Q: What does WC give for an atomically thin sheet of BiTaSe4?
A: The WF is 5.54 eV.